1. Na3Mg2SbO6 (C2/m), (10-1) surface: r2SCAN specific surface energy 0.96 J m⁻²
2. CuI3 (P-1): r²SCAN+rVV10 E_exfol 17.1 meV Å⁻²
3. Mg6BaGe2 (P4/mmm): r2SCAN cell volume per atom 23.9 Å³ per atom
4. Sc3Mg3Pt2 (P-62m), (11-21) surface: r2SCAN specific surface energy 1.13 J m⁻²
5. AgHf14ZrO32 (P1): HSE06 computed energy gap 1.67 eV
6. Hf5CaRa4O15 (R-3m): r2SCAN E_f -3.54 eV/atom
7. PtLuP (Pnma): r2SCAN magnetic moment per atom 0.00 μB/atom
8. Zn2Pd3Y (P6_3/mmc): r2SCAN modulus of elasticity in shear 35 GPa, modulus of elasticity 96 GPa
9. GeSb3Se6 (R3): r2SCAN cell volume per atom 31.8 Å³ per atom
10. Al8SbAs7 (F-43m), Cd on Al's site: r²SCAN, against HSE06's band edges acceptor energy level EA measured from the top of the valence band 0.58 eV, depth of the deepest CTL from the closest band edge 0.58 eV
11. Zr4C3N (R-3m): r2SCAN E_f -1.28 eV/atom
12. Al3Ga12BP16 (I-43m): r²SCANh E_f -0.55 eV/atom
13. (211) PdOsNb6 surface (Pm-3): r2SCAN WF 3.91 eV
14. (10-12) InPt2Y surface (P6_3/mmc): RPBE non-dissociative N2 adsorption energy with the RPBE functional -0.21 eV
15. digallium pentatelluride (C2/m): r²SCAN+rVV10 theoretical density 5.73 g/cc, decomposition energy (negative if stable) 7 meV per atom, cohesive energy 2.91 eV/atom [experimental value: Ga2Te5 (tetragonal, I4/m): density 5.85 g/cm³ (single crystal, directly measured density)]
16. AuTcZr2 (Fm-3m): r2SCAN E_f -0.43 eV/atom
17. defect chalcopyrite In2HgTe4: r²SCAN with spin-orbit coupling r²SCAN linear spin-splitting constant α_CBM 0.26 eV Å, relative weight of the Rashba component in the r2SCAN conduction-band-edge spin texture 0.00 %, r²SCAN single-axis weight of the spin polarisation at the bottom of the conduction band 50 %, overall uniaxial spin fraction at the conduction band minimum in r²SCAN 50 %, r2SCAN VBM valley splitting 0.000 meV
18. AlZrCo2 (Fm-3m): r2SCAN theoretical density 6.98 g/cc, decomposition energy (negative if stable) -86 meV per atom, cohesive energy 5.20 eV/atom, DOS at EF 0.24 per eV per atom
19. Ir7ZrN16 (P1): r2SCAN E_f 0.20 eV/atom
20. Cu3Ti5 (P4/mmm): r2SCAN cell volume per atom 15.0 Å³ per atom
21. RaAg (P63/mmc): r²SCAN+rVV10 (remark: another defect is cheaper) lowest formation energy of an AB + BA antisite defect pair 2.88 eV
22. LaFe3(BO3)4 (R32): r²SCAN+U E_f -2.50 eV/atom
23. (110) Ni2W surface (Immm), without spin polarization: r2SCAN WF 5.08 eV
24. TiGd2O5 (Pnma), N_i: r2SCAN net cell magnetic moment change ΔM for one added N atom 1 Bohr magnetons